First-principles data

Q: What does r2SCAN+SOC give for Ba3Pd3Zn3Ga2Si (Cm) (remark: doubtful: it includes the strain energy of another functional's geometry)?
A: The formation energy referenced to the R3m phases of BaPdZnGa and BaPdZnSi is 3.880 meV/atom.

Q: What does PBEsol give for monoclinic GaZn₃Pd₃Ba₃Si₂ (Cm) (remark: doubtful)?
A: The formation energy referenced to the R3m phases of BaPdZnGa and BaPdZnSi is 2.427 meV/atom.